Calculated properties

Crystal & System & Theory & Remark & Energy of the molecular precursor state relative to the gas-phase molecule plus the empty glass [eV] \\
\hline
amorphous SiO2 & reaction Si-O + H2O → Si-OH + H-O of one molecule with one Si-O bond, at one 1.63 Å bond picked as typical, with the attacked Si bonded to 4 O, and the leaving O to 2 Si at an angle of 126° to the bond & r2SCAN on r2SCAN+rVV10 geometries & not checked against measurements; a learned potential made the glass & -0.29 \\
SiBCN glass (H atomic fraction 8%, model stoichiometry Si$_{28}$B$_{24}$N$_{54}$C$_{8}$H$_{10}$) & reaction Si-C + H2 → Si-H + H-C of one molecule with one Si-C bond, one bond chosen as representative, 1.96 Å long, coordination 3 N + 1 C at the attacked Si and 1 B + 3 Si at the leaving C, angles to the bond at that C 80°, 108°, 134° & r2SCAN+rVV10 & not checked against measurements; the glass is a bond-switching model; this glass's gap and easiest reactions may be those of defects & 2.57 \\
fluorosilicate glass (SiOF) with 7% F (modelled as Si36F8O68) & reaction Si-F + HF → Si-F + HF of one molecule with one Si-F bond, at one 1.59 Å bond picked for a low product, with the attacked Si bonded to 1 F and 3 O, and the leaving F to 1 Si & PBE0-D3(BJ) on r2SCAN+rVV10 geometries & not checked against measurements; the glass is a bond-switching model & -0.32 \\
p-OSG (SiCOH) with 2 CH3 per 3 Si (cell composition Si$_{27}$C$_{18}$O$_{45}$H$_{54}$) & reaction Si-O + HCl → Si-Cl + H-O of one molecule with one Si-O bond, at one Si–O–Si linkage of 133°, 1.64 Å breaking bond selected for a low-energy saddle point, target Si bonded to 3 O and 1 C, leaving O to 2 Si & PBE0-D3(BJ) on r2SCAN+rVV10 geometries & not checked against measurements; the glass is a bond-switching model & -0.41 \\